At the PBEsol on HSE06 geometries level, the C–vacancy complex (C_O–Va_O) in polar orthorhombic HfO₂ (#29) (charge +3, spin 1/2, on the O site with 3 Hf at a mean 2.10 Å and the O site with 4 Hf at a mean 2.18 Å, about C1 symmetry, nucleus: O with 4 Hf at 2.12 to 2.32 Å, 2.77 Å from the atom with the most spin) (remark: the electron may be partly the host's own) shows a ¹⁷O isotropic hyperfine coupling constant of -12.2 MHz, a ¹⁷O dipolar hyperfine coupling T (A∥ = a_iso + 2T) of -5.30 MHz, a quadrupolar coupling constant χ of oxygen-17 of 0.98 MHz and a spin-up minus spin-down electron count in the atom's Voronoi cell of 0.039 electrons.
According to HSE06, the F–Si complex (F_O–Si_Zr) in m-ZrO₂ (charge 0, spin 1/2, on the O site with 4 Zr at a mean 2.21 Å, about C1 symmetry, nucleus: O with 1 Si at 1.67 Å and 2 Zr at 2.13 to 2.20 Å, 1.67 Å from the atom with the most spin) (remark: this charge is never the stable one) has a ¹⁷O isotropic hyperfine coupling constant of -55.3 MHz, a ¹⁷O dipolar hyperfine coupling T (A∥ = a_iso + 2T) of -10.1 MHz, a quadrupolar coupling constant χ of oxygen-17 of -2.91 MHz, an asymmetry of the EFG tensor of 0.56, a spin-up minus spin-down electron count in the atom's Voronoi cell of 0.061 electrons and a local s-channel spin population (PAW-sphere projection) of 0.006 electrons.
At the DD-PBE0 on HSE06 geometries level, the Cl–Y complex (Cl_O–Y_Al) in alpha-Al₂O₃ (#167) (charge +2, spin 1/2, about C1 symmetry, nucleus: O with 4 Al at 1.87 to 2.01 Å, 2.47 Å from the atom with the most spin) shows a ¹⁷O isotropic hyperfine coupling constant of -13.8 MHz, a ¹⁷O dipolar hyperfine coupling T (A∥ = a_iso + 2T) of -13.9 MHz and a spin-up minus spin-down electron count in the atom's Voronoi cell of 0.076 electrons.